Simulation summary

Within r2SCAN meta-GGA, Mg4CuAu (I422, no. 97) is found to have a shear modulus of 24.5 GPa, a Young modulus of 65.3 GPa, a lateral contraction ratio ν of 0.33, a density of 5.25 g/cm3, a bulk modulus under hydrostatic loading of 65.5 GPa and a universal anisotropy index A^U of 3.0.
Within r2SCAN meta-GGA, LaAg2Zn2 (I4/mmm, no. 139) is found to have a shear modulus of 17.7 GPa, a Young modulus of 49.2 GPa, a lateral contraction ratio ν of 0.39, a density of 7.75 g/cm3, a bulk modulus under hydrostatic loading of 74.5 GPa and a universal anisotropy index A^U of 1.0.
Within r2SCAN+rVV10, ordered Mg0.5Cd0.5Te (P-4m2, no. 115) is found to have a shear modulus of 13.3 GPa, a Young modulus of 35.9 GPa, a lateral contraction ratio ν of 0.35, a density of 4.79 g/cm3, a bulk modulus under hydrostatic loading of 40.5 GPa and a universal anisotropy index A^U of 0.98.
Within r2SCAN meta-GGA, TmAsSe (Pnma, no. 62) is found to have a shear modulus of 55.9 GPa, a Young modulus of 137 GPa, a lateral contraction ratio ν of 0.23, a density of 8.32 g/cm3, a bulk modulus under hydrostatic loading of 83.9 GPa and a universal anisotropy index A^U of 0.40.
Within r2SCAN meta-GGA, Zr3GeC (Cmcm) is found to have a shear modulus of 95.6 GPa, a Young modulus of 237 GPa, a lateral contraction ratio ν of 0.24, a density of 6.79 g/cm3, a bulk modulus under hydrostatic loading of 152 GPa and a universal anisotropy index A^U of 0.43.
Within r2SCAN+rVV10, Sr4Bi2O (I4/mmm) is found to have a shear modulus of 29.5 GPa, a Young modulus of 72.2 GPa, a lateral contraction ratio ν of 0.22, a density of 5.97 g/cm3, a bulk modulus under hydrostatic loading of 43.3 GPa and a universal anisotropy index A^U of 0.14.
Ca2ZrRh3 (Cmmm) was studied in r2SCAN meta-GGA, where its shear modulus equals 39.9 GPa, its Young modulus equals 105 GPa, its lateral contraction ratio ν equals 0.32, its density equals 7.02 g/cm3, its bulk modulus under hydrostatic loading equals 96.1 GPa and its universal anisotropy index A^U equals 0.02.
Within r2SCAN meta-GGA, Cr3CoB3 (Cmcm, no. 63) is found to have a shear modulus of 190 GPa, a Young modulus of 443 GPa, a lateral contraction ratio ν of 0.17, a density of 6.76 g/cm3, a bulk modulus under hydrostatic loading of 216 GPa and a universal anisotropy index A^U of 0.57.
ScRh4Si2 (Pnma) was studied in r2SCAN meta-GGA, where its shear modulus equals 79.4 GPa, its Young modulus equals 212 GPa, its lateral contraction ratio ν equals 0.34, its density equals 8.66 g/cm3, its bulk modulus under hydrostatic loading equals 217 GPa and its universal anisotropy index A^U equals 0.53.
Within r2SCAN meta-GGA, La2Ga4O9 (Pbam) is found to have a shear modulus of 54.0 GPa, a Young modulus of 141 GPa, a lateral contraction ratio ν of 0.30, a density of 5.88 g/cm3, a bulk modulus under hydrostatic loading of 118 GPa and a universal anisotropy index A^U of 0.40.
Within r2SCAN+U, Bi2NiO6 (Pnnm) is found to have a shear modulus of 55.6 GPa, a Young modulus of 142 GPa, a lateral contraction ratio ν of 0.28, a density of 8.02 g/cm3, a bulk modulus under hydrostatic loading of 97.4 GPa and a universal anisotropy index A^U of 1.2.
Sc4Ru3Ge (R-3m, no. 166) was studied in r2SCAN meta-GGA, where its shear modulus equals 54.4 GPa, its Young modulus equals 144 GPa, its lateral contraction ratio ν equals 0.33, its density equals 6.89 g/cm3, its bulk modulus under hydrostatic loading equals 139 GPa and its universal anisotropy index A^U equals 0.30.
CaPtZn (Pnma, no. 62) was studied in r2SCAN meta-GGA, where its shear modulus equals 31.0 GPa, its Young modulus equals 83.2 GPa, its lateral contraction ratio ν equals 0.34, its density equals 8.47 g/cm3, its bulk modulus under hydrostatic loading equals 86.5 GPa and its universal anisotropy index A^U equals 0.58.
Within r2SCAN meta-GGA, Zr3Rh2AuAl3 (P-62m, no. 189) is found to have a shear modulus of 70.3 GPa, a Young modulus of 183 GPa, a lateral contraction ratio ν of 0.30, a density of 7.92 g/cm3, a bulk modulus under hydrostatic loading of 154 GPa and a universal anisotropy index A^U of 0.39.
Within r2SCAN meta-GGA, LiAgAl2Se4 (I-4, no. 82) is found to have a shear modulus of 19.3 GPa, a Young modulus of 51.1 GPa, a lateral contraction ratio ν of 0.32, a density of 4.21 g/cm3, a bulk modulus under hydrostatic loading of 48.4 GPa and a universal anisotropy index A^U of 0.85.
BaYAu2 (P4/mmm) was studied in r2SCAN meta-GGA, where its shear modulus equals 20.7 GPa, its Young modulus equals 55.4 GPa, its lateral contraction ratio ν equals 0.34, its density equals 9.54 g/cm3, its bulk modulus under hydrostatic loading equals 56.5 GPa and its universal anisotropy index A^U equals 0.26.
Within r2SCAN meta-GGA, La2Mg4PdCu (Amm2) is found to have a shear modulus of 26.6 GPa, a Young modulus of 68.3 GPa, a lateral contraction ratio ν of 0.28, a density of 4.79 g/cm3, a bulk modulus under hydrostatic loading of 52.3 GPa and a universal anisotropy index A^U of 1.1.
Within r2SCAN meta-GGA, ZnCN2 (I-42d) is found to have a shear modulus of 23.8 GPa, a Young modulus of 65.0 GPa, a lateral contraction ratio ν of 0.36, a density of 3.35 g/cm3, a bulk modulus under hydrostatic loading of 58.0 GPa and a universal anisotropy index A^U of 1.8.
LaTa3O9 (P2_1/m, no. 11) was studied in r2SCAN meta-GGA, where its shear modulus equals 88.6 GPa, its Young modulus equals 219 GPa, its lateral contraction ratio ν equals 0.24, its density equals 8.01 g/cm3, its bulk modulus under hydrostatic loading equals 137 GPa and its universal anisotropy index A^U equals 0.62.
Within r2SCAN meta-GGA, TaCo3B2 (Imma) is found to have a shear modulus of 173 GPa, a Young modulus of 432 GPa, a lateral contraction ratio ν of 0.25, a density of 10.9 g/cm3, a bulk modulus under hydrostatic loading of 288 GPa and a universal anisotropy index A^U of 0.20.
Rb2Mo3O10 (C2/c, no. 15) was studied in r2SCAN meta-GGA, where its shear modulus equals 9.7 GPa, its Young modulus equals 25.4 GPa, its lateral contraction ratio ν equals 0.32, its density equals 3.88 g/cm3, its bulk modulus under hydrostatic loading equals 22.2 GPa and its universal anisotropy index A^U equals 1.4.
Y5Sc3Se8 (R-3m, no. 166) was studied in r2SCAN meta-GGA, where its shear modulus equals 37.7 GPa, its Young modulus equals 98.6 GPa, its lateral contraction ratio ν equals 0.31, its density equals 5.56 g/cm3, its bulk modulus under hydrostatic loading equals 84.9 GPa and its universal anisotropy index A^U equals 3.5.
HfTa2C2 (Immm, no. 71) was studied in r2SCAN meta-GGA, where its shear modulus equals 145 GPa, its Young modulus equals 359 GPa, its lateral contraction ratio ν equals 0.24, its density equals 13.7 g/cm3, its bulk modulus under hydrostatic loading equals 225 GPa and its universal anisotropy index A^U equals 0.60.
Within r2SCAN+U, tapiolite-(Mn) (MnTa2O6) is found to have a shear modulus of 88.8 GPa, a Young modulus of 232 GPa, a lateral contraction ratio ν of 0.30, a density of 8.00 g/cm3, a bulk modulus under hydrostatic loading of 194 GPa and a universal anisotropy index A^U of 1.3. Experiment gives MnTa2O6 (tantalite, Pbcn) a density of 8.1 g/cm³.